formula & space group & system & theory & remark & result \\
\hline
tetragonal strontium difluoride & No. 139 & neutral Sr vacancy (V_Sr), under -2.25% of biaxial strain in the (001) plane, 24-atom cell & DFT-PBEsol & - & net magnetic moment of the simulation cell (spin only) 2 Bohr magnetons; max. atomic spin moment ms 0.145 Bohr magnetons \\
wurtzite indium mononitride & No. 186 & neutral In vacancy (V_In), 36-atom cell & DFT-PBE & - & net magnetic moment of the simulation cell (spin only) 3.075 Bohr magnetons; max. atomic spin moment ms 0.472 Bohr magnetons \\
orthorhombic dilithium cuprate & No. 71 & neutral Li self-interstitial (Li_i), 25-atom cell & DFT-PBE & - & net magnetic moment of the simulation cell (spin only) 4 Bohr magnetons; max. atomic spin moment ms 0.478 Bohr magnetons \\
trigonal TiSiC2 & No. 156 & neutral C vacancy (V_C) (next to 3 Si and 1 Ti), 36-atom cell & DFT (LDA) & - & net magnetic moment of the simulation cell (spin only) 0.000 Bohr magnetons; max. atomic spin moment ms 0.000 Bohr magnetons \\
trigonal ordered WS1.5Se0.5 & No. 156 & neutral W vacancy (V_W) (next to 3 S and 3 Se), 24-atom cell & DFT-PBE & doubtful: the moment doesn't fit the electron count, so bands are partly filled on this k-mesh & net magnetic moment of the simulation cell (spin only) 1.154 Bohr magnetons; max. atomic spin moment ms 0.230 Bohr magnetons \\
tetragonal Ga4NP3 & No. 115 & neutral P self-interstitial (P_i), 32-atom cell & DFT (LDA) & - & net magnetic moment of the simulation cell (spin only) 0.926 Bohr magnetons; max. atomic spin moment ms 0.182 Bohr magnetons \\
trigonal ordered WS1.5Te0.5 & No. 164 & In incorporated on the W sublattice (In_W) (next to 6 S), 8.33% In & PBE+D3(BJ) & doubtful & net magnetic moment of the simulation cell (spin only) 0.202 Bohr magnetons; max. atomic spin moment ms 0.064 Bohr magnetons \\
monoclinic Al3B2P5 & No. 8 & S incorporated on the P sublattice (S_P) (next to 1 Al and 3 B), 1 in 15 & DFT-PBE & doubtful: the moment doesn't fit the electron count, so bands are partly filled on this k-mesh & net magnetic moment of the simulation cell (spin only) 0.667 Bohr magnetons; max. atomic spin moment ms 0.174 Bohr magnetons \\
monoclinic MgI2O6 & No. 4 & F incorporated on the O sublattice (F_O) (site 1 of 6), 4.17% F & DFT-PBE & - & net magnetic moment of the simulation cell (spin only) 1 Bohr magnetons \\
orthorhombic aluminum orthoniobate & No. 65 & As incorporated on the O sublattice (As_O) (next to 1 Al and 2 Nb), 1 in 16 & DFT (LDA) & - & net magnetic moment of the simulation cell (spin only) 0.998 Bohr magnetons; max. atomic spin moment ms 0.246 Bohr magnetons \\
TlI & I4/mmm & neutral Tl interstitial, under +1% of biaxial strain in the (001) plane, 32-atom cell & DFT (r2SCAN) & doubtful & net magnetic moment of the simulation cell (spin only) 0.245 Bohr magnetons; max. atomic spin moment ms 0.032 Bohr magnetons \\
Hf2SnSiO8 & I-4m2 & neutral Si vacancy, 48-atom cell & DFT (r2SCAN) & - & net magnetic moment of the simulation cell (spin only) 4 Bohr magnetons; max. atomic spin moment ms 0.732 Bohr magnetons \\